Formula, Symmetry, Method, Density of states N(E) averaged over approximately E_F ± 0.2 eV [states/eV per atom], Mean carrier speed at the Fermi energy [10⁵ m/s]
BaLa2Pt, R-3m, vdW-DF-cx, 1.110, 2.470